Y₄SeS₂ in R3̄m, No. 166 by DFT (PBEsol) -> electronic density of states near the Fermi level (within about 0.2 eV) 0.567 states/eV per atom, Hill-averaged shear modulus GH 38.08 GPa, E_VRH 98.31 GPa, elastic constant C11 138.6 GPa, elastic constant C12 32.84 GPa, elastic constant C13 59.02 GPa
CaMnAs in P4/nmm, No. 129, at a pressure of 4.5 GPa by HSE06 hybrid DFT -> calculated energy band gap 0.00 eV
ilmenite NiTiO₃, at a pressure of 4 GPa by PBEsol+SOC -> calculated energy band gap 0.80 eV
InGaSe₂ in P4₂/m, No. 84 by HSE06+BSE -> median of the energy distribution of optical transitions 3.887 eV